{"formula": "cyclo[CH2CH2CH2CH2CHCH] surface species on molybdenum (110)", "xc": "rev-vdW-DF2", "zero-point energy change on adsorption [eV]": -0.08, "net Bader charge on the adsorbate [e]": -0.76, "work function change on adsorption (one adsorbate per 1.12 nm²) [eV]": -0.81, "highest harmonic wavenumber of the adsorbate [cm-1]": 2974}